Computed values

one Co atom on a free-standing pristine TiS2 monolayer with the octahedral 1T structure, where it lands / r²SCAN+rVV10 (remark: the spin state depends on the k-mesh) / local magnetic moment on the Co atom from Hirshfeld partitioning 1.83 μ_B / net spin moment 2.02 μ_B
Co atom adsorbed on divacancy-defective free-standing graphene, at the transition state for passing through / r²SCAN+rVV10 (remark: the spin state depends on the k-mesh) / local magnetic moment on the Co atom from Hirshfeld partitioning 1.43 μ_B / net spin moment 1 μ_B
one Co atom on a free-standing pristine PtSe2 monolayer with the octahedral 1T structure, where it lands / r²SCAN+rVV10 (remark: the spin state depends on the k-mesh) / local magnetic moment on the Co atom from Hirshfeld partitioning 2.10 μ_B / net spin moment 3 μ_B